* C40 NbSi2 (space group P6222), gap: HSE06, wavelength: 365, period: 100, width: 30, height: 200: Meep, on r2SCAN 365 nm transmittance as a wire-grid polarizer 50 %